Calculated properties

* FePTe (space group P21/c, no. 14), (001)-oriented surface, 11.0 Å thick film: HSE06 work function 4.7 eV